Simulation summary

Zr<sub>3</sub>Hg<sub>2</sub>H<sub>5</sub> [P4/nmm] by r2SCAN+rVV10 → calculated band gap E<sub>g</sub> 0.00 eV
MgPt<sub>3</sub>O<sub>6</sub> [Cmmm] by HSE06 hybrid DFT → calculated band gap E<sub>g</sub> 1.33 eV
AuAlS2 [I-42d] by HSE06 hybrid DFT → calculated band gap E<sub>g</sub> 1.91 eV
YO(NO3) [Pcca] by HSE06 hybrid DFT → calculated band gap E<sub>g</sub> 4.53 eV
CsPt<sub>2</sub>Sn<sub>2</sub> [P-3m1] by r2SCAN meta-GGA → calculated band gap E<sub>g</sub> 0.00 eV
KNaMoO<sub>4</sub> [Cmcm] by G0W0 with spin-orbit coupling → calculated band gap E<sub>g</sub> 7.76 eV
ordered BeTe<sub>0.25</sub>Se<sub>0.75</sub> [P3m1] by HSE06 hybrid DFT → calculated band gap E<sub>g</sub> 2.87 eV
SrMg2Sb2 [P-3m1] by HSE06 hybrid DFT → calculated band gap E<sub>g</sub> 1.51 eV